formula & space group & method & largest lasting moment of a d shell in the paramagnet [μB] & largest instantaneous moment of a d shell [μB] & mass enhancement of the quasiparticles \\
\hline
Al₅MnPd₄ & P4/mmm & PBEsol+DMFT & 1.254 & 2.216 & 1.858 \\